Simulation summary

We ran GFN1-xTB (tight binding) on Ge7C [P-43m] and found that its theoretical band gap is 0.0 eV.

We ran PW91 on monoclinic Pt2PdNiSi4 [Pm, monoclinic] (+1.5% equibiaxial strain in (001)) and found that its theoretical band gap is 0.0 eV.

We ran PBE0@PBE on orthorhombic InPO4 [Pnma, orthorhombic] ([010] axis strained by +2.4%, remaining dimensions unchanged) and found that its theoretical band gap is 5.5 eV. Experimentally, unstrained InPO4 (orthorhombic, Cmcm) has a band gap of 4.5 eV.

We ran PBEsol on trigonal LaYO3 [P3m1, trigonal] and found that its theoretical band gap is 3.9 eV.

We ran PBEsol on trigonal ZrMo2O8 [P-3m1, trigonal] (-1.5% equibiaxial strain in (0001)) and found that its theoretical band gap is 2.8 eV.

We ran PBE on trigonal InGa3Al2P6 [P3m1, trigonal] (cell parameters taken from InGa3Al2As6) and found that its theoretical band gap is 0.5 eV.

We ran HSE06@PBE on GeF2 [Fm-3m] and found that its theoretical band gap is 5.2 eV.

When hexagonal BN ((0001) plane strained biaxially by -1.5%, remaining dimensions unchanged) is calculated with HSE06@PBE, the theoretical band gap is 5.0 eV. Measurements on unstrained BN (hexagonal, P63/mmc) find a band gap of 5.96 eV (indirect).